Simulation summary

gaseous Al(NEtMe2), name: (ethyldimethylamine)aluminium; binary-encounter-Bethe (BEB) theory on G0W0 levels//ωB97X-D3(BJ) (remark: not checked against measurements); electron-impact ionization rate coefficient (Maxwellian electrons, kT = 2 eV): 5.9e-15 m³/s; electron-impact ionization rate coefficient (Maxwellian electrons, kT = 3 eV): 1.9e-14 m³/s; electron-impact ionization rate coefficient (Maxwellian electrons, kT = 5 eV): 6e-14 m³/s; electron-impact ionization rate coefficient (Maxwellian electrons, kT = 10 eV): 1.9e-13 m³/s
vitreous La$_2$Si$_2$O$_7$, reaction La-O + H2S → La-SH + H-O of one molecule with one La-O bond, at one 2.43 Å bond picked as typical, with the attacked La bonded to 6 O, and the leaving O to 1 Si and 2 La at angles of 116° and 136° to the bond; PBE0-D3(BJ) on r2SCAN+rVV10 geometries (remark: a learned potential made the glass; the attacked bond doesn't fully break; a higher saddle may lie on the way); calculated gap of the cell at Γ (at the transition state): 5.78 eV